Calculated properties

Compound  Space group  Functional  Remark  Bulk modulus K [GPa]
Hf4Si4TeS3  I4mm  PET-OMat-S (machine-learned potential)  doubtful: it relaxed to a cell whose proportions differ from the given one's by over 8%  63
BaCaAuO$_{2}$Cl  P2/m  hybrid DFT (HSE06)  -  47